With HSEsol, we obtain for RbScCl3 (P63/mmc, hexagonal) a formation energy of -2.15 eV per atom.
Calculations on AgMgAlF6 (Pmc21, orthorhombic) with r²SCAN yield a formation energy of -3.24 eV per atom.